Computed values

Q: What does transition-state theory on HSE06-D3(BJ)//r2SCAN+rVV10 give for bis(ethylcyclopentadienyl)ruthenium adsorbed on a full inhibitor layer of 1,3-dimethylimidazol-2-ylidene (bound by IMe + H* → C5H9N2*; 0.7 per nm²) on SiOCH, modeled as methylated amorphous SiO₂ with 2.8 Si-CH₃ and 1.4 OH per nm² (1.45 nm² cell, gas at 10 Pa) (remark: not checked against measurements; one patch of a glass that a learned potential made; the slab may have a lower form; with estimated vibrations)?
A: The log10 θeq of the intact molecule at 250 °C, neglecting reactions is -5.7.